DFT results

With PBE0-D3(BJ)//ωB97X-D3(BJ), we obtain for e + SnCl2Br2 → Cl + SnClBr2+ + 2e (dissociative ionization, gas phase) (remark: not checked against measurements) a thermochemical threshold energy at 0 K of 11.82 eV.